Calculations on Sn at the Si position (SnSi) (site 4 of 4) in C5 Si4 W1 (R3m, no. 160) (substituted fraction x = 1/16) with r²SCAN+SOC (remark: doubtful: the cells may differ in a second way, such as a distortion that only some of them made, so their differences needn't come from the stated change) yield a density of states within about 0.4 eV of the Fermi level of 0.212 states/eV per atom. With PBEsol, we obtain for Br5 Cl1 Li4 Rb2 (C2, no. 5) an electron effective mass of 0.36 electron masses. Calculations on the ordered Mg₀.₅Hg₀.₅Se (110) surface (I4̄2d, no. 122) (8.5 Å thick film) with PBEsol yield an electron affinity of 4.4 eV. Calculations on Hg3S2Te (Cc) with PET-OMAD-S (machine-learned potential) yield a formation energy of -0.2 eV per atom.